{"compound": "diffusion of the interstitial N along the coincidence interface of Si-terminated NiSi2(111) with Ti-terminated TiN(111)", "system": "periodic interface cell with 7:12 surface cells, 10.9° between the lattices, TiN strain -2.8% × -2.8%", "method": "RPBE", "remark": "the same calculation in r2SCAN missed its lab check; an idealized interface", "Em along [-101] [eV]": 1.29, "Em along [1-21] [eV]": 1.29, "excess migration barrier over bulk for the easiest direction [eV]": 0.96, "migration barrier in the easiest direction minus the bulk's, plus the segregation energy [eV]": -1.10}
{"compound": "vapor-phase conversion of TiH2Cl2 and BH3 into TiH3Cl and BH2Cl by exchange of ligands", "method": "CCSD(T)//ωB97X-D3(BJ)", "remark": "not checked against measurements", "ΔH_rxn at 298 K [kJ mol⁻¹]": 117.9}
{"compound": "fluorinated C-type In2O3(111) with 3.4 bridging F per nm²", "system": "recoil ejection of O from the surface, one trajectory with 8.18 eV imparted along the outward normal to O lying 1.83 Å below the uppermost atom and held to the surface by 4 O-In bonds, 1.78 nm² surface cell at 0 K", "method": "r²SCAN molecular dynamics", "restoring force on O at 62.97 fs [eV/Å]": 0.48, "restoring force on O at 79.06 fs [eV/Å]": 0.19}
{"compound": "single Si adatom on 4H-SiC(0001), with one H on each top Si atom", "method": "transition-state theory on HSE06//r²SCAN+rVV10", "remark": "the same calculation in r2SCAN+rVV10 missed its lab check on barriers; the adatom is metastable, as it's lower once it enters or rearranges the surface; it has partly or wholly broken a bond of the surface; the prefactor is assumed, and may be tenfold off", "hopping rate per path in the easiest direction at 25 °C [s⁻¹]": 3.4e-09, "hopping rate per path in the easiest direction at 100 °C [s⁻¹]": 7.9e-05, "hopping rate per path in the easiest direction at 250 °C [s⁻¹]": 8.3, "hopping rate per path in the easiest direction at 400 °C [s⁻¹]": 5400}
{"compound": "Hf0.5Zr0.5O2 (polar orthorhombic, No. 29) doped with La and P on 3.12% and 3.12% of the cation sites respectively", "system": "0 GPa, one Hf15Zr15LaPO64 quasirandom supercell, lowest of the unconstrained ferroelectric switching paths found, 32 formula units", "method": "HSE06 on r²SCAN+rVV10 geometries", "calculated bandgap energy (at the transition state) [eV]": 5.4}
{"compound": "reaction CoCp(CO)2* → CoCp(CO)* + CO* on Co/Si-terminated CoSi(100) precovered with 2.6 N(CH3)2 per nm²", "system": "1.56 nm² surface supercell", "method": "harmonic transition-state theory on rev-vdW-DF2", "remark": "this method missed its lab check on clean surfaces' barriers; an adsorbed state may be short-lived; no saddle, as the path falls straight to the products; may be too fast, as any rise to the separated fragments isn't counted", "log10 k_fwd (s⁻¹) at 200 °C": 11.5, "log10 k_fwd (s⁻¹) at 300 °C": 11.9, "log10 k_fwd (s⁻¹) at 400 °C": 12.1}
{"compound": "the aqueous cleavage of the W-O bond of WO2(OH)-OWO2OH (a cluster model of WO3) by HF", "system": "2 further explicit waters, etchant at 1 mol/L, a path on which the metal first binds the new group", "method": "LC-ωPBE-D3(BJ)/SMD//B3LYP-D4", "remark": "this method missed its lab check; the change with temperature is unreliable; a lower path may exist; rough, as its top isn't a saddle; the metal has fewer neighbors than in many solids, so may react far more easily than its film; the metal may hold too few waters; ωB97M-V's barriers on metals are below measured ones; forms with a further bridge, which can be much lower, were left out", "log10 of the Eyring rate constant per bond (s⁻¹) at 80 °C and 1 M etchant": 5.9}
{"compound": "a-InGaO (In:Ga = 1:1)", "system": "Ga atom (bonded to 4 O; 2.87 Å from the defect) at interstitial H (charge +1; as a hydroxyl; nearest metals In at 2.5 Å, Ga at 2.7 Å, In at 2.7 Å, In at 2.8 Å and Ga at 2.9 Å)", "method": "r²SCAN", "remark": "not checked against measurements; a learned potential made the glass; without the cell's charged background, about 0.2 eV higher per unit of positive charge; with the core hole its sign may differ", "initial-state ΔBE(Ga 1s) vs. the Ga mean in the defect-free film [eV]": -0.42, "initial-state contribution to the Ga 1s binding energy shift, referenced to the same atom with no defect present [eV]": -0.02}
{"compound": "elementary step HCOOH* → HCO* + OH* on Ru(0001) at an F precoverage of 11.8 nm⁻²", "system": "1.02 nm² surface supercell", "method": "harmonic transition-state theory on r²SCAN+rVV10//rev-vdW-DF2", "remark": "the same calculation in rev-vdW-DF2 missed its lab check on clean surfaces' barriers; the barrier may be too high, as the path starts above the reactants' lowest state", "log10 k_fwd (s⁻¹) at 200 °C": -8.3, "log10 k_fwd (s⁻¹) at 300 °C": -4.8, "log10 k_fwd (s⁻¹) at 400 °C": -2.2, "300 °C reverse rate constant per site at unit coverages, log10(k/s⁻¹)": 6.8, "log10 of the probability of reaction per impinging gas molecule at 300 °C, provided the layer does not block it": -9.5}
{"compound": "bare GaN(10-10)", "system": "surface N atom (bonded to 3 Ga, and to Cl of the adsorbate; level with the adsorbate-free surface's top heavy atom) beside reacted Cl2 (split into Cl (on N) and Cl (on Ga)), coverage 1.01 per nm²", "method": "r²SCAN ΔSCF on r²SCAN+rVV10 geometries", "remark": "its lab check passed, but had no case like this; other products may be lower; less sure, as electrons probably drifted into a level that the hole pulls down", "binding energy Eb of the nitrogen 1s level with respect to the vacuum level of the surface without adsorbates (calibrated to one measured line) [eV]": 403.60, "ΔBE(N 1s) vs. the substrate peak [eV]": 1.81, "relaxation contribution to the N 1s chemical shift with respect to the substrate peak [eV]": 0.32}
{"compound": "N GB diffusion, Σ13 (431)[-111] symmetric tilt boundary in bcc Mo", "method": "RPBE", "remark": "the same calculation in r2SCAN missed its lab check", "activation enthalpy of diffusion in the [-111] direction, including any defect formation enthalpy [eV]": 0.84, "activation enthalpy of diffusion in the [2-57] direction, including any defect formation enthalpy [eV]": 1.13, "change in diffusion activation energy from bulk to boundary (direction of lowest activation energy) [eV]": 0.15, "Ea,gb(min) − Ea,bulk + ΔE_seg [eV]": -1.37}
{"compound": "reaction Ni(CH2CHCH2)(Cp)* → Ni(cyclo[CCHCHCHCH])(CH2CHCH2)* + H* on Ni-terminated δ-Ni2Si(100) (axes b < a < c) precovered with 3.8 Cl per nm²", "system": "1.05 nm² surface supercell", "method": "harmonic transition-state theory on RPBE//rev-vdW-DF2", "remark": "the layer rearranges into a higher form than its reference, and a lower one may exist; may be too fast, as any rise to the separated fragments isn't counted; the reactant is unbound in this method, so this means little", "log10 k_fwd (s⁻¹) at 200 °C": -0.5, "log10 k_fwd (s⁻¹) at 300 °C": 2.0, "log10 k_fwd (s⁻¹) at 400 °C": 3.7}